Computed values

Crystal; Symmetry; Case; Method; Result
Cd2Zn2S3Se; P3m1; -; PBEsol; calculated band gap 1.07 eV
AlB2P3; Cmc21; at 16 GPa; PBE; density of states within about 0.4 eV of the Fermi level 0.080 states/eV per atom